Computed values

formula; symmetry; method; result
In₇Cl₉; Pa-3; r²SCAN+rVV10; "mean Bader atomic volume of indium 25.9 Å3; mean Bader atomic volume of chlorine 28.5 Å3"
Fe₆CuBa₇F₃₄; C2/m; r²SCAN+U; "mean Bader atomic volume of barium 23.5 Å3; mean Bader atomic volume of copper 9.5 Å3; mean Bader atomic volume of iron 7.2 Å3; mean Bader atomic volume of fluorine 14.7 Å3"